| Formula | Symmetry | Case | Functional | Remark | Result |
|---|---|---|---|---|---|
| amorphous oxide of Ga and Zn in the atomic ratio 1:1 | - | O atom (bonded to 2 Ga and 1 Zn; 2.84 Å from the defect) at an O vacancy (charge 0; the missing O was bonded to 2 Ga and 1 Zn; nearest metals Ga at 1.5 Å, Ga at 1.6 Å, Zn at 2.3 Å, Zn at 3.3 Å and Ga at 3.6 Å) | r2SCAN | such values missed their lab check; a learned potential made the glass | quadrupole coupling C_Q of ¹⁷O 4.01 MHz; field-gradient asymmetry η 0.54 |
| an O vacancy near the interface of HfO2/SiO2 on Si(110) | - | 1.2 Å into the amorphous SiO2 from interface 1, the upper (110) face of Si against SiO2, at a site bonded to 2 Si | HSE06 | one site in one model; the defect moves or rebonds away from this site | net spin moment (charge state 0) 0.00 μB; shortest distance across the vacancy, Si-Si (charge state 0) 2.35 Å |
| wurtzite ZnO | P63mc | Sn on Zn's site next to interstitial H, net spin 0 μB at charge +3 and 1 μB at charge +2, in a metastable form at charge +3 | HISS | one charge is never the lowest (negative U); the pair isn't bound at some charges; one vibration describes it poorly; such values missed their lab check | Huang Rhys factor (charge +3, from the geometry of charge +2) 47; effective phonon energy (charge +3, along the +3/+2 configuration coordinate) 49 meV; effective phonon energy (charge +2, along the +3/+2 configuration coordinate) 43 meV |
| the reaction CCCH2CC(O)O* → CCH2CC(O)O* + C* on Ir(100) | - | - | harmonic transition-state theory on optB88-vdW//rev-vdW-DF2 | the same calculation in rev-vdW-DF2 missed its lab check on barriers | log10 of the forward rate constant in s⁻¹ (200 °C) 4.1; log10 of the forward rate constant in s⁻¹ (300 °C) 5.7; log10 of the forward rate constant in s⁻¹ (400 °C) 6.8; log10 of the backward rate constant in s⁻¹ (300 °C, per site at unit coverages) 0.6 |
| bare RuAl(110) surface | - | ordered monolayer of the carboxylic acid C7H5F9O2 (R-COOH → RCOO* + ½ H2, R = 1H,1H,2H,2H-perfluorohexyl), 2.66 molecules/nm², 1 per cell | rev-vdW-DF2 | not checked against measurements; r2SCAN+rVV10's magnetism here may be an artefact | reaction energy per molecule (from the uncoated surface and the gas, negative if favourable) -1.59 eV; reaction energy per area (from the uncoated surface and the gas, negative if favourable) -4.2 eV/nm²; work function of the uncoated surface 4.95 eV |
| thermal ALD of CoSi with an Co[iPrNC(CH3)NiPr]2 half-cycle followed by a Si3H8 half-cycle on Co/Si-terminated CoSi(100) | - | doses: 10 Pa for 2 s then 100 Pa for 10 s, with 5 s purges, iPr-amd: N,N'-diisopropylacetamidinate | a mean-field microkinetic model on rev-vdW-DF2 (worse than guessing on published processes) | this model missed its lab check; growth from the precursor alone may be false; the precursor already loosens a ligand as it lands; the model has no sink for the precursor's carbon, so any that stays limits growth; no growth of CoSi, with solid Si3N4 favoured; that may be false, as this functional puts deposition too far uphill | net Co growth per cycle (200 °C) 0.00 atoms/nm²; net Si growth per cycle (200 °C) 0.00 atoms/nm² |
| clean NiSi(010) (Pnma setting, b the shortest axis) | - | Sn atom (in C6H18N3Sn; bonded to 3 N, and to Ni of the surface) of reacted Sn(NMe2)4 (split into C6H18N3Sn (on Ni and Si) and C2H6N (on Si)), areal coverage of 0.44 per square nanometer | r2SCAN ΔSCF on r2SCAN+rVV10 geometries | not checked against measurements; the thin slab distorts; the surface is metastable, as it has a lower form; other products may be lower | core-level Sn 3d5/2 binding-energy shift (relative to Sn bonded to 4 N in gaseous Sn(NMe2)4, after adding the adsorbate-free surface's work function) -0.62 eV; initial-state part of the Sn 3d5/2 shift (relative to Sn bonded to 4 N in gaseous Sn(NMe2)4, after adding the adsorbate-free surface's work function) 1.68 eV; final-state (screening) part of the Sn 3d5/2 shift (relative to Sn bonded to 4 N in gaseous Sn(NMe2)4, after adding the adsorbate-free surface's work function) -2.30 eV |
| single Mo adatom on the Si-terminated C11b MoSi2(001) surface | - | bulk-terminated, minimum-surface-energy termination | RPBE | the same calculation in r2SCAN missed its lab check on pure metals' adatoms; its lowest form is Mo on Si's site plus Si adatom; this ideal face wouldn't be stable in equilibrium; may not be converged with the cell's size | activation energy of diffusion, formation plus migration (stoichiometric crystal at 300 °C) 3.00 eV |
| the aqueous cleavage of the Ti-O bond of Ti(OH)2F-OTi(OH)3 (a cluster model of TiO2) by HCl | - | 3 further explicit waters, etchant at 1 mol/L, its parts already together, a second alternative to the lowest path found, a path on which the metal first binds the new group | LC-ωPBE-D3(BJ)/SMD//B3LYP-D4 | this method missed its lab check; the metal has fewer neighbors than in many solids, so may react far more easily than its film; the metal may hold too few waters; ωB97M-V's barriers on metals are below measured ones; forms with a further bridge, which can be much lower, were left out | Gibbs energy barrier at 25 °C (largest rise from the reactants or any minimum reached first) 36.7 kJ/mol |
| tetragonal BaTiO3 | P4mm | interstitial Pt, with the pure elements as reservoirs | rev-vdW-DF2 with HSE06 band edges | the perfect host is probably unstable at 0 K; a lower state may be missing; not checked against measurements | formation energy with Fermi level in mid gap 3.60 eV; most stable charge with Fermi level in mid gap 2 e |
| near-interface P vacancy, Al2O3 on In-terminated (001) InP | - | 2.0 Å into the InP from interface 1, the upper cation-terminated (001) face of InP against Al2O3, at a site bonded to 4 In, Fermi level at the VBM of InP, against black P | HISS | one site in one model; includes a wider rearrangement of the stack; a charge may be bound only by the small cell; not checked against measurements | formation energy (charge 0) 2.15 eV |
| fluorinated m-HfO2(-111) slab with 18.3 F atoms per nm² of surface | - | surface Hf atom (bonded to 4 F and O, and to 2 N of the adsorbate; 0.1 Å below the adsorbate-free surface's top heavy atom) beside intact adsorbed SiH(NMe2)3, areal coverage of 0.76 per square nanometer | r2SCAN on r2SCAN+rVV10 geometries | the surface is metastable, as it has a lower form; a bond of the surface opens | Bader charge of Hf (ground state) 2.71 e; Bader charge of Hf (with the core hole, counting its charge) 2.84 e |
| interstitial Ir in p-OSG (SiCOH), CH3/Si = 2/3 | - | lowest-energy site per supercell, averaged over supercells | r2SCAN+rVV10 on r2SCAN geometries | not checked against measurements; the glass is a bond-switching model | transition level above valence band (+1/0) 2.89 eV; transition level above valence band (0/-1) 4.09 eV |
| extra O atom at an interstitial site near the amorphous HfO2/amorphous Al2O3 interface | - | 1.8 Å from interface 1 in a-HfO2, coordinated by 2 Al and 1 O in the +2 charge state and by 4 Al in the -2 charge state | HSE06 | one site in one model; a metastable level; the glass itself may hold the carrier; the defect moves or rebonds away from this site; its depth differs with its charge; this method missed its lab check | transition level above valence band of amorphous Al2O3 (+1/0) 0.68 eV; transition level below conduction band of amorphous Al2O3 (+1/0) 4.76 eV |
| perovskite CaTiO3 with 1 Ga and 1 Ta both substituting for Ti per 8 formula units | - | lowest-energy config. found, stress σ = 0, s.g. P1 | r2SCAN+rVV10 | not checked against measurements | share of O in the valence band edge 0.94; share of Ti in the conduction band edge 0.95 |
| initially clean Al(110) surface with Cl at a coverage of 1.1 × 10¹⁴ cm⁻² | - | recoil ejection of AlCl from the surface, kick along the outward normal to the group fragment of 1 Al and 1 Cl as a whole, which has 7 Al-Al bonds to the surface and whose Al lies 2.15 Å below the highest atom, 0.90 nm² cell at 0 K, one trajectory after a recoil of 2.704 eV | r2SCAN molecular dynamics | - | rise of the fragment of 1 Al and 1 Cl (at 20.77 fs) 0.58 Å; rise of the fragment of 1 Al and 1 Cl (at 38 fs) 1.01 Å; rise of the fragment of 1 Al and 1 Cl (at 65.19 fs) 1.56 Å; rise of the fragment of 1 Al and 1 Cl (at 92.46 fs) 2.00 Å; rise of the fragment of 1 Al and 1 Cl (at 135.31 fs) 2.54 Å; rise of the fragment of 1 Al and 1 Cl (at 189.85 fs) 3.03 Å |